DFT results

Within r2SCAN+rVV10, the SrZrO3 (001) (Pnma)/FeCo (110) (Pm-3m) interface (remark: an idealized interface; this method failed its lab check) is found to have a clamped-ion inverse interface capacitance of -1.3 m²/F and an extra SiO₂-equivalent thickness with electronic screening only of -0.5 Å.
Within r2SCAN+rVV10, the HfO2 (001) (P42/nmc) (distorted by relaxation)/Ru (10-11) (P63/mmc) interface (remark: an idealized interface; this method failed its lab check) is found to have a clamped-ion inverse interface capacitance of -0.4 m²/F and an extra SiO₂-equivalent thickness with electronic screening only of -0.1 Å.
the MgF2 (100) (P42/mnm)/IrO2 (100) (P42/mnm) interface was studied in r2SCAN+rVV10 (remark: an idealized interface; this method failed its lab check), where its clamped-ion inverse interface capacitance equals 2.1 m²/F and its extra SiO₂-equivalent thickness with electronic screening only equals 0.7 Å.
P3121 GeO2(10-10) on monolayer MoSe2 was studied in r2SCAN+rVV10 (remark: an idealized interface; this method failed its lab check), where its clamped-ion inverse interface capacitance equals 8.9 m²/F and its extra SiO₂-equivalent thickness with electronic screening only equals 3.1 Å.
the SrHfO3 (010) (Pnma)/VN (100) (Fm-3m) interface was studied in r2SCAN+rVV10 (remark: an idealized interface; this method failed its lab check), where its clamped-ion inverse interface capacitance equals 0.4 m²/F and its extra SiO₂-equivalent thickness with electronic screening only equals 0.2 Å.
Within r2SCAN+rVV10, the La2O3 (0001) (P-3m1)/Mo (111) (Im-3m) interface (remark: an idealized interface; this method failed its lab check) is found to have a clamped-ion inverse interface capacitance of -1.5 m²/F and an extra SiO₂-equivalent thickness with electronic screening only of -0.5 Å.
Within r2SCAN+rVV10, the BaF2 (110) (Fm-3m)/Ru (10-10) (P63/mmc) interface (remark: an idealized interface; this method failed its lab check) is found to have a clamped-ion inverse interface capacitance of -0.5 m²/F and an extra SiO₂-equivalent thickness with electronic screening only of -0.2 Å.
Within r2SCAN+rVV10, the MgO (100) (Fm-3m)/Pt (100) (Fm-3m) interface (remark: an idealized interface; this method failed its lab check) is found to have a clamped-ion inverse interface capacitance of -1.7 m²/F and an extra SiO₂-equivalent thickness with electronic screening only of -0.6 Å.
Within r2SCAN+rVV10, the YOF (01-12) (R-3m)/WSi2 (110) (I4/mmm) interface (remark: an idealized interface; this method failed its lab check) is found to have a clamped-ion inverse interface capacitance of 0.0 m²/F and an extra SiO₂-equivalent thickness with electronic screening only of 0.0 Å.
Within r2SCAN+rVV10, the Si2N2O (010) (Cmc21)/Ni (111) (Fm-3m) interface (remark: an idealized interface; this method failed its lab check) is found to have a clamped-ion inverse interface capacitance of -2.5 m²/F and an extra SiO₂-equivalent thickness with electronic screening only of -0.9 Å.
P4/nmm BiOCl(001) on Im-3m W(100) was studied in r2SCAN+rVV10 (remark: carriers leaked into the film; an idealized interface; this method failed its lab check), where its clamped-ion inverse interface capacitance equals -1.5 m²/F and its extra SiO₂-equivalent thickness with electronic screening only equals -0.5 Å.
Within r2SCAN+rVV10, the Al2O3 (100) (C2/m)/Au (100) (Fm-3m) interface (remark: an idealized interface; this method failed its lab check) is found to have a clamped-ion inverse interface capacitance of 3.0 m²/F and an extra SiO₂-equivalent thickness with electronic screening only of 1.1 Å.